formula  space group  case  functional  remark  result
monoclinic ordered In0.6Ga0.2Al0.2N  Cm, no. 8  -  SevenNet-l3i5 (machine-learned potential)  -  cell volume per atom 14.0 Å³/atom
tetragonal Ag2KPS4  I-42m, no. 121  +2% (100) biaxial strain  PBE  -  hole eff. mass (directional harmonic avg.) 0.723 m_e
trigonal iron nickel oxide (FeNiO2)  P3m1, no. 156  -1.2% (0001) biaxial strain  PBE  doubtful  N(E) within ~0.4 eV of EF 0.977 states/eV per atom; electron spin polarization in an energy window around EF -51.53 %; total energy per atom referenced to zero strain 7.582 meV atom⁻¹
molybdenum(IV) selenide  -  two-dimensional crystal, -1% in-plane biaxial strain  HSE06@PBE  -  calculated minimum direct energy gap 2.057 eV
monoclinic intermetallic AuCu5Sn4Bi2  Cm, no. 8  -2.25% equibiaxial strain in (001), other strain components zero  r2SCAN  doubtful  total energy per atom referenced to zero strain 14.38 meV atom⁻¹
ordered Mg0.5Zn0.5Cl2  -  two-dimensional crystal  PBE  -  electron affinity (EA) 3.44 eV
monoclinic niobium titanium vanadium oxide (Nb2TiVO8)  Cm, no. 8  -  CHGNet 0.3.0 (machine-learned potential)  -  cell volume per atom 13.4 Å³/atom
monoclinic PdSeS  P2_1/c, no. 14  -  rVV10  -  ΔEf -0.30 eV/atom
tetragonal Al3As2Sb  I-4m2, no. 119  -  PBEsol  -  elastic modulus C13 49.11 GPa; elastic modulus C33 95.31 GPa; elastic modulus C44 44.60 GPa; Poisson's ratio νH in the Hill approximation 0.272; Vickers hardness (empirical model) 5.271 GPa; longitudinal sound speed in the polycrystalline material 5.339 km/s
NbP  P63/mmc  -  r2SCAN  doubtful  ΔEf -0.87 eV/atom
monoclinic tantalum vanadium molybdenum oxide (TaVMoO8)  Cm, no. 8  under 10 GPa pressure  PBEsol  -  effective mass of electrons 1.05 m_e
LaNiPS  P4/nmm  -  MACE-MPA-0 (machine-learned potential)  doubtful: it relaxed to a cell whose proportions differ from the given one's by over 8%  lowest zone-center optical phonon frequency (negative if imaginary) -108.9 cm⁻¹
hexagonal In6GeS  P-6m2, no. 187  under 2 GPa pressure  PBE  -  cell volume per atom 29.8 Å³/atom
Ba2GaTaO6  P4/mmm  -  PBE  -  cell volume per atom 13.8 Å³/atom
monoclinic ordered Si0.5Ge2.5N4  Pm, no. 6  +1.5% equibiaxial strain in (010), other strain components zero  PBEsol  doubtful  hole eff. mass (directional harmonic avg.) 3.765 m_e
rhombohedral CdBe3S3Se  R3m, no. 160  -  PBE+D3  -  ΔEf -0.81 eV/atom
orthorhombic Ga3PAs2  Imm2, no. 44  -  TPSS  -  hole eff. mass (directional harmonic avg.) 0.132 m_e
rhombohedral intermetallic Fe5Co4Ni  R-3m, no. 166  +2.25% (0001) biaxial strain  PBEsol  -  strain perpendicular to the (0001) plane -1.188 %
hexagonal silicon(IV) oxide  P6_222, no. 180  +3% (0001) biaxial strain  non-SCC DFTB (tight binding)  -  total energy per atom referenced to zero strain 10.02 meV atom⁻¹; average of the two in-plane principal stresses (tension taken as positive) 4.130 GPa
orthorhombic vanadium niobium carbide (V3NbC4)  Cmmm, no. 65  -  PET-OMat-S (machine-learned potential)  without LO-TO splitting  highest Γ-point phonon frequency 742 cm⁻¹
monoclinic intermetallic Ti2NiAl5  P2, no. 3  -  LDA  -  N(E) within ~0.2 eV of EF 0.612 states/eV per atom
monoclinic ordered HgS0.5Se0.5  Cm, no. 8  +2.4% equibiaxial strain in (010), other strain components zero  PBEsol  -  total energy per atom referenced to zero strain 11.04 meV atom⁻¹; average of the two in-plane principal stresses (tension taken as positive) 2.597 GPa
zirconium platinum sulfide (ZrPtS4)  -  two-dimensional crystal, uniaxial strain of +1% in the sheet plane, transverse to the shortest primitive vector  PBE  -  total energy per atom referenced to zero strain 0.433 meV atom⁻¹; uniaxial stress as force per unit width (positive for tension) 0.468 N/m
cubic vanadium(III) nitride  Fm-3m, no. 225  under 9 GPa pressure  AM05  without LO-TO splitting  highest Γ-point phonon frequency 419 cm⁻¹